1. Am₆WO₁₂ (space group R3̄, #148): r2SCAN meta-GGA E above hull 0.0 meV atom⁻¹, energy of cohesion 6.06 eV/atom, ρ 10.9 g/cm^3, formation energy E_f calculated with spin–orbit coupling (SOC) -3.172 eV/atom
2. Sc₃Au₂In (space group P3̄m1, #164): r2SCAN meta-GGA absorptive part ε2 of the interband dielectric function averaged from 800 to 2500 nm 32
3. Th₃Ni₃Sn₄ (space group I4̄3d, #220): r2SCAN meta-GGA CIE L* 77, redness (a*) -5, CIELAB b* (+ yellow, − blue) 2, chroma in the CIE L*a*b* colour space 5
4. Ca₇MnN₆ (space group Pbcn, #60): r2SCAN meta-GGA enthalpy of formation -1.0 eV/atom
5. Li₃V₂O₄F₂ (space group P2₁/m, #11): r2SCAN+U shifted to the HSE06 gap RI (λ = 589 nm, ⊥ ab plane) 1.75, refractive index along the a axis at 589 nm 2.86, refractive index n along [010] at λ = 589 nm 3.35
6. Na₂CoH₅ (space group P4/mmm, #123): r2SCAN shifted to the HSE06 gap RI (long-wavelength limit) 1.77, electronic contribution to the dielectric constant 3.15, RI at 589 nm 1.82, birefringence Δn at long wavelengths 0.021, birefringence Δn at 589 nm 0.023, V-number 20
7. Cr2GaC (space group R3m): r2SCAN meta-GGA zz component of the Ga electric-field-gradient tensor in its principal axis system -11.5 ×10²¹ V/m², asymmetry parameter of the electric field gradient at Ga 0.14, modulus of the gallium nuclear quadrupole coupling e²Qq/h 47.7 MHz, highest pure quadrupole resonance frequency of gallium 23.9 MHz, zz component of the C electric-field-gradient tensor in its principal axis system -0.54 ×10²¹ V/m², asymmetry parameter of the electric field gradient at C 0.36
8. Na₂BiInS₄ (space group P2/m, #10): r2SCAN shifted to the HSE06 gap + SOC RI (long-wavelength limit) 2.69, electronic contribution to the dielectric constant 7.24, RI at 589 nm 3.04, birefringence Δn at long wavelengths 0.231, birefringence Δn at 589 nm 0.381, energy at which direct absorption first reaches 1 per micrometre 2.37 eV
9. Sc₃AlB₄ (space group Pmmm, #47): r2SCAN meta-GGA enthalpy of formation -0.8 eV/atom
10. TiAgAu₂ (space group P4/mmm, #123): r2SCAN meta-GGA product of resistivity and electron mean free path along the least favourable axis 12.6 ×10⁻¹⁶ Ω m², charge-current spin polarization Pj -3 %
11. Na₆AgBr₈ (space group Fm3̄m, #225): r2SCAN+rVV10 cell volume per atom 27 A^3/atom
12. Rb₂CdNiCl₆ (space group R3̄m, #166): r2SCAN+U+rVV10 magnetization M 0.0 μB/atom
13. Tl₂SrSe₂ (space group R3̄m, #166): r2SCAN+rVV10 average electron effective mass 0.47 m_e
14. FrCr(SeO₄)₂ (space group R3̄, #148): r2SCAN+U nearest-neighbour Se–O distance 1.62 Å, nearest-neighbour Cr–O distance 1.98 Å, nearest-neighbour Fr–O distance 3.19 Å
15. Fe₂CoAuN (space group P4/mmm, #123): r2SCAN meta-GGA interband imaginary permittivity ε″ at 0.5 eV 42, interband imaginary permittivity ε″ at 0.75 eV 24, interband imaginary permittivity ε″ at 1 eV 26, interband imaginary permittivity ε″ at 1.25 eV 22, interband imaginary permittivity ε″ at 1.5 eV 20, interband imaginary permittivity ε″ at 2 eV 17
16. RuRhGaSn (space group F4̄3m, #216): r2SCAN meta-GGA CIE L* 79, redness (a*) -11, CIELAB b* (+ yellow, − blue) 12, chroma in the CIE L*a*b* colour space 17